Calculated properties

Q: What does GFN1-xTB (tight binding) give for Ge4Si3C (R3m) (+3% biaxial strain in the (11-20) plane, other dimensions held)?
A: The calculated electronic band gap is 0.00 eV.